Relaxed structures from a DFT study of the reaction NMe2* + H* → HNMe2 (ligand's removal by adsorbed hydrogen; following HNMe2 → NMe2* + H*) on bare Co(0001)

They can include metastable forms and reference structures, such as a clean host or a free molecule. Learned potentials proposed many of the starting structures, and made any amorphous part.

A slab (C2Co64H7N, net moment 114.8 μB), relaxed in r2SCAN+rVV10 with the first 32 atoms held:
74
Lattice="9.8533 0 0 -4.9267 8.5332 0 0 0 22.5" pbc="T T F"
Co 0 1.422 6
Co 2.463 1.422 6
Co 4.927 1.422 6
Co 7.39 1.422 6
Co -1.232 3.555 6
Co 1.232 3.555 6
Co 3.695 3.555 6
Co 6.158 3.555 6
Co -2.463 5.689 6
Co 0 5.689 6
Co 2.463 5.689 6
Co 4.927 5.689 6
Co -3.695 7.822 6
Co -1.232 7.822 6
Co 1.232 7.822 6
Co 3.695 7.822 6
Co 1.232 0.711 8.001
Co 3.695 0.711 8.001
Co 6.158 0.711 8.001
Co 8.622 0.711 8.001
Co 0 2.844 8.001
Co 2.463 2.844 8.001
Co 4.927 2.844 8.001
Co 7.39 2.844 8.001
Co -1.232 4.978 8.001
Co 1.232 4.978 8.001
Co 3.695 4.978 8.001
Co 6.158 4.978 8.001
Co -2.463 7.111 8.001
Co 0 7.111 8.001
Co 2.463 7.111 8.001
Co 4.927 7.111 8.001
Co 0.001 1.422 10.048
Co 1.226 3.553 10.047
Co -0.008 5.693 10.046
Co 1.226 7.829 10.046
Co 2.479 1.416 10.071
Co 4.911 1.416 10.071
Co 7.384 1.431 10.055
Co -1.241 3.56 10.056
Co 3.694 3.562 10.052
Co 6.156 3.563 10.061
Co -2.465 5.707 10.084
Co 2.463 5.69 10.056
Co 4.923 5.69 10.061
Co -3.681 7.813 10.085
Co -1.249 7.829 10.135
Co 3.698 7.827 10.054
Co 1.2 0.745 11.955
Co 6.164 0.722 11.97
Co 8.613 0.707 11.97
Co 4.929 2.833 11.975
Co -0.006 2.856 11.97
Co 2.473 2.857 11.962
Co 7.374 2.856 11.986
Co -1.23 4.97 11.972
Co 1.239 4.968 11.967
Co 3.692 4.967 11.985
Co 6.165 4.98 12.016
Co 0.047 7.08 11.974
Co 2.477 7.112 11.964
Co 4.91 7.102 11.995
Co 3.676 0.715 12.138
Co -2.465 7.131 12.197
H 6.08 6.355 13.041
N -1.778 8.237 13.742
H 0.083 7.201 14.028
H 1.3 0.734 14.073
C 2.122 0.259 14.63
C -0.757 7.632 14.601
H -1.184 6.817 15.201
H 2.55 1.03 15.283
H -3.249 8.004 15.251
H -0.318 8.379 15.274

A slab (C2Co64H7N, net moment 114.9 μB), relaxed in r2SCAN+rVV10 with the first 32 atoms held:
74
Lattice="9.8533 0 0 -4.9267 8.5332 0 0 0 22.5" pbc="T T F"
Co 0 1.422 6
Co 2.463 1.422 6
Co 4.927 1.422 6
Co 7.39 1.422 6
Co -1.232 3.555 6
Co 1.232 3.555 6
Co 3.695 3.555 6
Co 6.158 3.555 6
Co -2.463 5.689 6
Co 0 5.689 6
Co 2.463 5.689 6
Co 4.927 5.689 6
Co -3.695 7.822 6
Co -1.232 7.822 6
Co 1.232 7.822 6
Co 3.695 7.822 6
Co 1.232 0.711 8.001
Co 3.695 0.711 8.001
Co 6.158 0.711 8.001
Co 8.622 0.711 8.001
Co 0 2.844 8.001
Co 2.463 2.844 8.001
Co 4.927 2.844 8.001
Co 7.39 2.844 8.001
Co -1.232 4.978 8.001
Co 1.232 4.978 8.001
Co 3.695 4.978 8.001
Co 6.158 4.978 8.001
Co -2.463 7.111 8.001
Co 0 7.111 8.001
Co 2.463 7.111 8.001
Co 4.927 7.111 8.001
Co 2.46 1.42 10.045
Co 4.926 1.421 10.047
Co -1.235 3.565 10.05
Co 1.223 3.558 10.047
Co -0.005 1.419 10.055
Co 7.391 1.42 10.055
Co 3.693 3.561 10.057
Co 6.16 3.564 10.054
Co -2.468 5.712 10.088
Co -0.002 5.71 10.072
Co 2.465 5.69 10.052
Co 4.922 5.691 10.061
Co -3.684 7.819 10.081
Co -1.238 7.81 10.135
Co 1.214 7.819 10.07
Co 3.696 7.823 10.06
Co 1.224 0.721 11.971
Co 6.168 0.716 11.971
Co 8.62 0.698 11.985
Co 3.689 0.772 11.973
Co 0.004 2.839 11.971
Co 7.379 2.845 11.972
Co 2.456 2.86 11.968
Co 4.933 2.86 11.967
Co -1.221 4.939 11.959
Co 1.246 4.984 11.962
Co 3.682 4.985 11.986
Co 6.139 4.972 11.997
Co 2.452 7.123 11.973
Co 4.931 7.121 12.014
Co -0.008 7.098 12.136
Co -2.45 7.107 12.197
H 6.078 6.359 13.042
N -1.145 7.139 13.741
H 3.812 0.733 14.035
H -1.18 5.02 14.064
C -1.178 5.969 14.624
C -1.154 8.322 14.605
H -2.083 5.975 15.245
H -2.068 8.353 15.213
H -0.296 5.949 15.276
H -0.282 8.327 15.272

A slab (C2Co64H7N, net moment 115 μB), relaxed in r2SCAN+rVV10 with the first 32 atoms held:
74
Lattice="9.8533 0 0 -4.9267 8.5332 0 0 0 22.5" pbc="T T F"
Co 0 1.422 6
Co 2.463 1.422 6
Co 4.927 1.422 6
Co 7.39 1.422 6
Co -1.232 3.556 6
Co 1.232 3.556 6
Co 3.695 3.556 6
Co 6.158 3.556 6
Co -2.463 5.689 6
Co 0 5.689 6
Co 2.463 5.689 6
Co 4.927 5.689 6
Co -3.695 7.822 6
Co -1.232 7.822 6
Co 1.232 7.822 6
Co 3.695 7.822 6
Co 1.232 0.711 8.001
Co 3.695 0.711 8.001
Co 6.158 0.711 8.001
Co 8.622 0.711 8.001
Co 0 2.844 8.001
Co 2.463 2.844 8.001
Co 4.927 2.844 8.001
Co 7.39 2.844 8.001
Co -1.232 4.978 8.001
Co 1.232 4.978 8.001
Co 3.695 4.978 8.001
Co 6.158 4.978 8.001
Co -2.463 7.111 8.001
Co 0 7.111 8.001
Co 2.463 7.111 8.001
Co 4.927 7.111 8.001
Co 3.694 3.552 10.048
Co 4.927 5.692 10.046
Co 3.693 7.827 10.046
Co 0.008 1.415 10.068
Co 2.441 1.416 10.072
Co 4.917 1.421 10.05
Co 7.388 1.43 10.055
Co -1.236 3.563 10.061
Co 1.226 3.561 10.053
Co 6.16 3.56 10.056
Co -2.469 5.706 10.082
Co -0.003 5.69 10.061
Co 2.457 5.69 10.057
Co -3.685 7.828 10.134
Co -1.252 7.813 10.087
Co 1.221 7.826 10.054
Co 3.722 0.743 11.958
Co 6.162 0.707 11.972
Co 8.61 0.722 11.969
Co -0.007 2.831 11.975
Co 2.449 2.857 11.964
Co 4.928 2.855 11.973
Co 7.399 2.856 11.985
Co -1.243 4.981 12.016
Co 1.23 4.966 11.986
Co 3.683 4.967 11.969
Co 6.152 4.969 11.973
Co 0.013 7.102 11.996
Co 2.445 7.111 11.966
Co 4.874 7.08 11.973
Co 1.245 0.714 12.135
Co -2.467 7.128 12.197
H -1.151 6.354 13.043
N -3.154 8.242 13.741
H 4.837 7.214 14.033
H 3.628 0.733 14.068
C 2.8 0.268 14.625
C -4.178 7.649 14.603
H -3.754 6.84 15.212
H 2.375 1.049 15.269
H -1.688 8.016 15.256
H -4.616 8.404 15.268

A slab (C2Co64H7N, net moment 115 μB), relaxed in r2SCAN+rVV10 with the first 32 atoms held:
74
Lattice="9.8533 0 0 -4.9267 8.5332 0 0 0 22.5" pbc="T T F"
Co 0 1.422 6
Co 2.463 1.422 6
Co 4.927 1.422 6
Co 7.39 1.422 6
Co -1.232 3.555 6
Co 1.232 3.555 6
Co 3.695 3.555 6
Co 6.158 3.555 6
Co -2.463 5.689 6
Co 0 5.689 6
Co 2.463 5.689 6
Co 4.927 5.689 6
Co -3.695 7.822 6
Co -1.232 7.822 6
Co 1.232 7.822 6
Co 3.695 7.822 6
Co 1.232 0.711 8.001
Co 3.695 0.711 8.001
Co 6.158 0.711 8.001
Co 8.622 0.711 8.001
Co 0 2.844 8.001
Co 2.463 2.844 8.001
Co 4.927 2.844 8.001
Co 7.39 2.844 8.001
Co -1.232 4.978 8.001
Co 1.232 4.978 8.001
Co 3.695 4.978 8.001
Co 6.158 4.978 8.001
Co -2.463 7.111 8.001
Co 0 7.111 8.001
Co 2.463 7.111 8.001
Co 4.927 7.111 8.001
Co -0.004 1.421 10.044
Co 7.383 1.426 10.047
Co 1.233 3.558 10.045
Co 3.689 3.563 10.05
Co 2.461 1.421 10.056
Co 4.919 1.419 10.054
Co -1.237 3.565 10.065
Co 6.147 3.564 10.054
Co -2.467 5.692 10.053
Co -0.011 5.689 10.061
Co 2.458 5.712 10.075
Co 4.926 5.709 10.085
Co -3.711 7.818 10.082
Co -1.242 7.823 10.061
Co 1.239 7.816 10.073
Co 3.692 7.814 10.123
Co 1.24 0.709 11.969
Co 3.689 0.698 11.985
Co 6.142 0.714 11.97
Co 8.621 0.78 11.974
Co 2.452 2.84 11.973
Co 4.932 2.842 11.969
Co 7.379 2.849 11.969
Co 0.002 2.866 11.964
Co 3.696 4.94 11.957
Co -1.233 4.989 12.025
Co 1.212 4.982 11.962
Co 6.165 4.975 12.003
Co -2.477 7.123 12.022
Co 0.016 7.127 11.979
Co 2.464 7.094 12.144
Co 4.904 7.104 12.141
H -2.476 5.695 13.042
N 3.682 7.142 13.722
H 8.594 0.74 14.017
H 3.688 5.022 14.06
C 3.703 5.975 14.613
C 3.682 8.326 14.586
H 4.611 5.973 15.23
H 2.796 8.339 15.233
H 4.583 8.353 15.212
H 2.824 5.973 15.271
